Within r²SCAN, Au5Ag (Cmmm) (-1% uniaxial strain along [010]) is found to have a maximum distance from Ag to its first-shell neighbors of 2.910 Å and an avg. transverse strain εT of 0.457 %. Within HSE, Ag2CdSiSe3Te (Cm) (+1.5% biaxial strain in the (100) plane) is found to have a maximum distance from Ag to its first-shell neighbors of 2.782 Å and a lattice strain perpendicular to the (100) planes of -1.265 %.